DFT results

Task: estimate the r²SCAN+U result for Cu5FeAlRh5O13 (P3m1).
Answer: formation energy -1.2 eV per atom

Q: What does DFT (r2SCAN) give for Co4RhGa8 (P4/mmm)?
A: The formation energy is -0.3 eV per atom.

Task: estimate the DFT (r2SCAN) result for MnTiN2 (P63mc).
Answer: volume 11 Å³ per atom

Task: estimate the r²SCAN+rVV10 result for NaCuIn2Te4 (I-4).
Answer: shear modulus 10 GPa and Young's modulus 28 GPa

Task: estimate the DFT (r2SCAN) result for Be2AlO2N (P-3m1).
Answer: formation energy -2.4 eV per atom

Q: What does r²SCAN+rVV10 give for MgAlPO (Pca21)?
A: The calculated least direct gap is 1.61 eV.

Task: estimate the r²SCAN+U result for CuFeRh2O5 (P63/mmc).
Answer: magnetisation with spins free to turn 0.00 T and net moment per magnetic atom with spins free to turn 0.00 μB

Task: estimate the hybrid DFT (HSE06) result for MnAlZrO5 (Cmc21).
Answer: calculated band gap 3.5 eV

Task: estimate the r²SCAN+U result for CuMoO4 (C2/c).
Answer: bulk modulus 38 GPa
As measured, CuMoO4 (γ, P-1) has a bulk modulus of 68 GPa (third-order Birch-Murnaghan fit, B' = 3.1, high-pressure powder XRD).

Task: estimate the r²SCAN+rVV10 result for Si3N4 (I-42m).
Answer: net magnetic moment 0.0 μB per atom

Q: What does hybrid DFT (HSE06) give for Li3YMn2Zr2N6 (Cm)?
A: The calculated least direct gap is 2.62 eV.

Q: What does DFT (r2SCAN) give for Sc3VO (P4/mmm)?
A: The formation energy is -1.2 eV per atom.